Task: estimate the GGA-PBEsol result for Ta2Nb4CN2 (space group C2) (remark: doubtful: it includes the strain energy of another functional's geometry).
Answer: alloy formation enthalpy from the P3̄1m parent compounds Ta₆CN₂ and Nb₆CN₂ -4.149 meV/atom